[r2SCAN+rVV10] CuAuSe2 [C2/m, #12]: theoretical density = 8.84 g/cm^3, energy relative to competing phases = 39 meV atom⁻¹, cohesive energy per atom = 3.44 eV atom⁻¹, Fermi-level density of states = 0.26 per eV per atom
[r2SCAN] HfFeNi4 [F-43m, #216]: theoretical density = 10.48 g/cm^3, energy relative to competing phases = 86 meV atom⁻¹, cohesive energy per atom = 5.22 eV atom⁻¹, Fermi-level density of states = 0.42 per eV per atom
[r2SCAN+rVV10] InGeSb [P3, #143]: theoretical density = 5.62 g/cm^3, energy relative to competing phases = 46 meV atom⁻¹, cohesive energy per atom = 3.26 eV atom⁻¹, Fermi-level density of states = 0.06 per eV per atom
[r2SCAN] LaYCo4B4 [P4/mmm, #123]: theoretical density = 6.75 g/cm^3, energy relative to competing phases = 1 meV atom⁻¹, cohesive energy per atom = 5.65 eV atom⁻¹, Fermi-level density of states = 0.39 per eV per atom
[r2SCAN+rVV10] FeTiAsSe2 [P2_1/m, #11]: theoretical density = 5.23 g/cm^3, energy relative to competing phases = 145 meV atom⁻¹, cohesive energy per atom = 4.35 eV atom⁻¹, Fermi-level density of states = 0.12 per eV per atom
[r2SCAN] LaScHfO5 [P2_1/c, #14]: theoretical density = 7.42 g/cm^3, cohesive energy per atom = 7.31 eV atom⁻¹
[r2SCAN+rVV10] Ta2O5 (tantala) [I4_1/amd, #141]: theoretical density = 7.63 g/cm^3, cohesive energy per atom = 7.53 eV atom⁻¹; vs experiment: Ta2O5 (phase not stated): density = 8.2 g/cm³ (printed as specific gravity); Ta2O5 (rhombic): cohesive energy = 7.1745 eV per atom (0 K)
[r2SCAN] Nb4Si [C2/m]: theoretical density = 7.73 g/cm^3, energy relative to competing phases = 66 meV atom⁻¹, cohesive energy per atom = 6.41 eV atom⁻¹, Fermi-level density of states = 0.73 per eV per atom; vs experiment: Nb4Si (phase not stated): density = 8.01 g/cm³ (pycnometric)